Computed values

tetragonal Cs2 H4 Mg1 (I4/mmm, #139) / derived from G0W0 with the Bethe-Salpeter equation (from r2SCAN) / computed absolute difference between the optical band gap and 3.1 eV: 1.51 eV
CsNa2BP2 (I4/mmm) / derived from G0W0 with the Bethe-Salpeter equation (from r2SCAN) / computed absolute difference between the optical band gap and 3.1 eV: 0.10 eV
Cs5NaSe3 (Amm2) / derived from G0W0 with the Bethe-Salpeter equation (from r2SCAN) / computed absolute difference between the optical band gap and 3.1 eV: 0.27 eV
cubic K1 Li1 Na1 P1 (F-43m, #216) / derived from G0W0 with the Wannier-Mott model (from r2SCAN) / computed absolute difference between the optical band gap and 3.1 eV: 0.22 eV
monoclinic Cs1 H2 P1 (P2<sub>1</sub>/m, #11) / derived from G0W0 with the Bethe-Salpeter equation (from r2SCAN) / computed absolute difference between the optical band gap and 3.1 eV: 0.01 eV
MgTi2N2Cl4 (C2/m) / derived from G0W0 with the Bethe-Salpeter equation (from r2SCAN) / computed absolute difference between the optical band gap and 3.1 eV: 0.25 eV
orthorhombic As1 Ba1 H1 Mg1 (Pmn2<sub>1</sub>, #31) / derived from G0W0 with the Wannier-Mott model (from r2SCAN) / computed absolute difference between the optical band gap and 3.1 eV: 0.46 eV
FeOCl-type titanium nitride bromide / derived from G0W0 with the Wannier-Mott model (from r2SCAN) / computed absolute difference between the optical band gap and 3.1 eV: 1.65 eV